r2SCAN run on Mn3O2Te [Ibam], (013) surface finished: surface energy = 0.31 J/m²
r2SCAN+rVV10 run on BiTeS4 [C2] finished: calculated band gap = 1.16 eV
r2SCAN run on TiVN2 [I41/amd], (105) surface finished: surface energy = 2.07 J/m²
r2SCAN run on PtGaAlO5 [P2/c] finished: net moment = 0.00 μB per atom
r2SCAN+rVV10 run on AlSnO2 [P2_1/c] finished: calculated band gap = 0.00 eV
HSE06 run on GaMo2O6 [Pc] finished: mean altermagnetic splitting in HSE06 = 0.022 eV
r2SCAN run on PrZn3MnN4 [P2_1/m] (remark: 4f moments left out) finished: largest atomic moment = 2.85 μB, magnetisation = 0.00 T, size of the spin polarisation at Fermi level = 0.00 %
r2SCAN run on zinc germanium dinitride (ZnGeN2) [P-4m2] finished: net moment = 0.00 μB per atom
r2SCAN+rVV10 run on Li2C2O4·8H2O [P-1] finished: bulk modulus = 28 GPa
r2SCAN run on Zr5B3 [R-3m] finished: volume = 17.8 Å³ per atom
r2SCAN+rVV10 run on Au2SnO4 [P2_1] finished: energy of formation = -0.85 eV per atom
r2SCAN run on AlGe2MoN5 [Cmc2_1] finished: energy of formation = -0.60 eV per atom
r2SCAN run on NiSc2S4 [Imma] finished: density = 3.26 g/cm³, cohesive energy = 5.13 eV/atom
r2SCAN run on monoclinic Nd4Al2O9 finished: density = 5.68 g/cm³, energy above competing phases = 23 meV/atom
r2SCAN+rVV10 run on MnV2S4 [C2/m] finished: density = 3.96 g/cm³, cohesive energy = 4.88 eV/atom
r2SCAN run on In3Ti2S8 [Imm2], (001) surface finished: surface energy = 0.27 J/m²
r2SCAN+U run on InTiO3 [P-3] finished: net moment = 0.00 μB per atom
r2SCAN+U run on Na9Fe4Mo5O24(PO4) [R3m] finished: shear modulus = 28 GPa, Young's modulus = 74 GPa
PBEsol+DMFT at 600 K run on Rh4SnV3O16 [Pmm2], double counting: following, bands: pbesol, kelvin: 600 finished: magnetic ions' share of the states at the poorer edge of the gap by DMFT, taken as 0 if there is no gap or a wide band sets it = 18 %
r2SCAN run on Co2Zn3 [P4_132] finished: shear modulus = 61 GPa, Young's modulus = 159 GPa
r2SCAN run on WReC2 [Imm2] finished: calculated band gap = 0.00 eV [lab value: WReC2 (cubic): band gap 0 eV (a metal, no gap)]
r2SCAN+rVV10 run on AuSbS3 [C2/m] finished: net moment = 0.00 μB per atom
r2SCAN run on LaRhAl4Si2 [P4/mmm] finished: volume = 18.1 Å³ per atom
r2SCAN run on LiCo6P4 [P-6m2] finished: volume = 11.0 Å³ per atom
r2SCAN run on CoNi8 [I4/mmm] finished: shear modulus = 111 GPa, Young's modulus = 285 GPa
r2SCAN run on Ba2Ga4Ge13 [Fd-3m], spin polarization neglected finished: volume = 24.8 Å³ per atom
r2SCAN+rVV10 run on BiIn3Te6 [P2_1/m] finished: volume = 36.6 Å³ per atom
r2SCAN run on Ag2NbO3 [P-3] finished: energy of formation = -1.73 eV per atom
r2SCAN run on LaFe4Si2 [R-3m] finished: energy of formation = -0.41 eV per atom
r2SCAN run on CoWN2 [Cmcm] finished: bulk modulus = 204 GPa
r2SCAN run on V9In2Bi [P-3c1] finished: energy of formation = 0.03 eV per atom
r2SCAN+rVV10 run on GeRu2O7 [Fmmm] finished: net moment = 0.00 μB per atom